zirconium on the silicon site near the interface of o-Hf$_{0.5}$Zr$_{0.5}$O$_2$(100) on a-SiO$_2$, 1.1 Å into the amorphous SiO2 from interface 1, at a site bonded to 4 O
functional: TASK
remark: one site in one model; the same calculation in HSE06 missed its lab check
effective correlation energy U_eff at charge state 0: 4.97 eV